Computed values

We ran PBE+D3(BJ) on CuPS2 in Pnma, orthorhombic (remark: doubtful: the gap is so narrow that the bands may be inverted) and found that its hole mass (harmonic mean over directions) is 0.985 m_e.